Calculations on a Zr atom (in C6H18N3Zr; bonded to 3 N, and to O of the surface) of the adsorbed product of the step O-H* + Zr(NMe2)4 → O-Zr(NMe2)3* + HNMe2 on Ge(100)-(2×1), with one OH and one H on each dimer, and every OH on the same side of the row (coverage 0.78 per nm²) with r²SCAN+rVV10 (remark: the product may have lower forms) yield a distance from Zr to its nearest bonded N neighbour of 2.04 Å, a largest bond length d(Zr–N) of 2.10 Å, an adsorbate–surface Zr–O bond length of 1.96 Å and a z coordinate relative to the highest non-hydrogen atom of the slab without adsorbate of 1.8 Å.